Computed values

formula	symmetry	theory	result
Th2Fe2In	I4/mmm	r²SCAN	largest atomic moment 2.53 μB; magnetisation 0.45 T; size of the spin polarisation at Fermi level 23 %; lead of parallel spins over the best other order 12.3 meV per magnetic atom
cubic CaCr3O4	#223	r²SCAN+U	largest atomic moment 2.83 μB; magnetisation 0.00 T; lead of parallel spins over the best other order -345 meV per magnetic atom
tetragonal O6SiV2	#136	HSE	largest atomic moment 0.79 μB; magnetisation 0.00 T; lead of parallel spins over the best other order -31 meV per magnetic atom
hexagonal Be4FeTi	#187	r²SCAN	largest atomic moment 1.99 μB; magnetisation 0.00 T; size of the spin polarisation at Fermi level 0.00 %; lead of parallel spins over the best other order -183 meV per magnetic atom